americium dibromide (AmBr₂) (Pnma) was studied in r²SCAN+rVV10 shifted to the HSE06 gap, where its long-wavelength limit of the optical refractive index n_∞ equals 2.07, its ε_inf equals 4.27, its index of refraction at 589 nm equals 2.25, its optical anisotropy Δn in the long-wavelength limit equals 0.043, its birefringence Δn at 589 nm equals 0.106 and its direct absorption edge (α = 1 μm⁻¹) equals 2.49 eV.